Compound, Symmetry, System, Functional, Mean atomic volume [Å3/atom]
Ti2ON, P-62m, 2 + 2 superlattice, r2SCAN meta-GGA, 10
ordered MnCo2Si0.5Ge0.5, P4/nmm, 2 + 2 superlattice, DFT (PBEsol), 11